Computed values

When Ru at the fcc Cu Σ7(111) twist grain boundary (area per solute atom of 1.16 nm²) is calculated with DFT-PBEsol (remark: only its sign in r2SCAN was checked against measurements), the Rice-Wang change in work of separation per solute atom, solute at its most stable site on either fracture surface (negative if embrittling) is 0.10 eV. When the reaction Si-O + NH3 → Si-NH2 + H-O of one molecule with one Si-O bond in amorphous-phase Hf2Si2O5N2 (reaction at one typical bond 1.65 Å long, with 2 O and 2 N around the attacked silicon and 1 Si and 2 Hf around the outgoing oxygen, whose remaining bonds lie 85° and 133° from the reacting bond) is calculated with PBE0-D3(BJ) on r²SCAN+rVV10 geometries (remark: the same calculation in r2SCAN+rVV10 missed its lab check on reaction energies; a learned potential made the glass; other bonds change too; the search is unsure in glasses with a metal; includes a lasting rearrangement of the glass), the reaction energy relative to the gas-phase molecule and the pristine glass (negative = exothermic) is 1.06 eV. We ran HSE06 on r²SCAN geometries on an O atom (bonded to 1 In and 2 Ga; to 2 In and 1 Ga without the defect; 3.24 Å from the defect) at interstitial H (charge +1; as a hydroxyl; nearest metals Ga at 2.5 Å, In at 2.6 Å, Ga at 2.6 Å, Ga at 2.7 Å and In at 2.8 Å) in non-crystalline In-Ga oxide of metal composition In:Ga = 1:1 (remark: such values missed their lab check; a learned potential made the glass; includes a lasting rearrangement of the glass) and found that its ¹⁷O quadrupolar coupling constant C_Q is 5.46 MHz. We ran PBEsol on HSE06 geometries on a defect pair of a zinc atom occupying an indium lattice site and a magnesium atom occupying an indium lattice site (Zn_In–Mg_In) in bixbyite In2O3 (Ia-3) (charge -1, spin 1/2, on the In site with 6 O at a mean 2.18 Å and the In site with 6 O at a mean 2.19 Å, about C1 symmetry, nucleus: O with 2 In at 2.17 to 2.26 Å and 1 Mg at 2.18 Å, with the most spin) (remark: this charge is never the stable one) and found that its isotropic ¹⁷O hyperfine constant A_iso is -25.3 MHz, its anisotropic ¹⁷O hyperfine coupling constant b (A∥ = a + 2b) is -91.1 MHz, its ¹⁷O NQCC is -8.98 MHz and its spin density integrated over the atom's Voronoi cell is 0.625 electrons.